650 °C-grown InSe + 20% GaSe alloy (anion share 0.78, Cd dopant at 10^15 atoms/cm³)
functional: VASP (PBEsol with hybrid band edges)
remark: an upper limit
log₁₀ of the hole density in cm⁻³: 0.0000

GaAs–AlAs alloy (5% AlAs) doped with Mg to 10^16.8 cm⁻³, grown at 550 °C, anion share 0.65 and a hydrogen partial pressure of 10^−0.5 bar, with a post-growth anneal at 550 °C
functional: VASP (PBEsol with hybrid band edges)
log₁₀ of the hole density in cm⁻³: 16.79
base-10 logarithm of the compensating charge per cubic centimeter: 12.69
solid solubility as log10(atoms/cm³): 17.70
chemical potential excess over saturation: -0.293 eV

GaSe, doped with 10^17.5 cm⁻³ Cd, grown at 600 °C with anion share 1
functional: HSE06 defect energies in mass action
log₁₀ of the hole density in cm⁻³: 16.04

SnS with 10^18.4 sodium dopant atoms per cubic centimetre, synthesized at 350 °C with the anion share set to 1
functional: VASP (PBEsol)
log₁₀ of the hole density in cm⁻³: 19.20
solid solubility as log10(atoms/cm³): 20.21
chemical potential excess over saturation: -0.396 eV

GaAs with 25% GaP, doped with 10^19.3 cm⁻³ Zn, grown at 1000 °C with anion share 0.6
functional: VASP (PBEsol)
log₁₀ of the hole density in cm⁻³: 19.30
solid solubility as log10(atoms/cm³): 21.16
chemical potential excess over saturation: -0.761 eV

GaAs, doped with 10^17.05 cm⁻³ Mg, grown at 800 °C with anion share 0.7 and 10^−4 bar of hydrogen, annealed at 600 °C
functional: VASP (PBEsol)
log₁₀ of the hole density in cm⁻³: 17.05
acceptor level above the valence band maximum: 0.0202 eV
base-10 logarithm of the compensating charge per cubic centimeter: 14.55
chemical potential excess over saturation: -0.770 eV

ZnTe with 10^18 phosphorus dopant atoms per cubic centimetre, synthesized at 900 °C with the anion share set to 0
functional: our DFT code (r2SCAN)
log₁₀ of the hole density in cm⁻³: 17.90
base-10 logarithm of the compensating charge per cubic centimeter: 13.03
chemical potential excess over saturation: -1.08 eV

4H-SiC, doped with 10^20.7 cm⁻³ Al, grown at 1200 °C with anion share 1
functional: VASP (PBEsol with hybrid band edges)
log₁₀ of the hole density in cm⁻³: 16.50
base-10 logarithm of the compensating charge per cubic centimeter: 20.23
chemical potential excess over saturation: 0.899 eV

MoS₂–WS₂ alloy (10% WS₂) doped with Nb to 10^20.6 cm⁻³, grown at 800 °C, anion share 0.7 and a hydrogen partial pressure of 10^−2 bar, with a post-growth anneal at 500 °C
functional: VASP (PBEsol with hybrid band edges)
remark: hydrogen from H2 or its compound with the anion, whichever gives it the lower chemical potential
log₁₀ of the hole density in cm⁻³: 20.60
solid solubility as log10(atoms/cm³): 20.39
chemical potential excess over saturation: 0.280 eV

CuAlS2, doped with 10^18 cm⁻³ Be, grown at 450 °C with anion share 1 and copper share 0.75
functional: VASP (PBEsol with hybrid band edges)
log₁₀ of the hole density in cm⁻³: 11.53
base-10 logarithm of the compensating charge per cubic centimeter: 17.85
chemical potential excess over saturation: -0.0972 eV

GaAs with 10^16.7 zinc dopant atoms per cubic centimetre, synthesized at 1000 °C with the anion share set to 0.4
functional: HSE (33% exact exchange) defect energies in mass action
log₁₀ of the hole density in cm⁻³: 16.69
base-10 logarithm of the compensating charge per cubic centimeter: 12.14
solid solubility as log10(atoms/cm³): 20.19
chemical potential excess over saturation: -1.62 eV

WS₂ with 10^20 niobium dopant atoms per cubic centimetre, synthesized at 900 °C with the anion share set to 0.7
functional: our DFT code (r2SCAN)
log₁₀ of the hole density in cm⁻³: 20.00
chemical potential excess over saturation: -0.398 eV